First-principles data

crystal; symmetry; system; functional; remark; result
ordered In₀.₁₂₅Ga₀.₁₂₅Al₀.₇₅Sb; Cm; -; HSE06 hybrid DFT; -; V/N 30 Å3/atom
Hf1 Ir1 Sn1; F4̄3m; -; DFT-LDA; doubtful: it includes the strain energy of another functional's geometry; total energy with respect to the P6̄2m structure 9.67 meV atom⁻¹
Au1 Mg1 Rb1 Te2; I4̄m2; -; GGA-PBEsol; -; average electron effective mass 0.11 m_e
BaRuPF; P4/nmm; +2% uniaxial strain along [100]; r2SCAN meta-GGA; -; "c 9.298 angstrom; mass density 6.098 g/cc; average nearest-neighbour interatomic distance 2.467 angstrom; minimum distance from F to its nearest neighbors 2.609 angstrom; longest F–X distance (X = first-shell neighbor) 2.907 angstrom; mean ε_trans -0.647 %"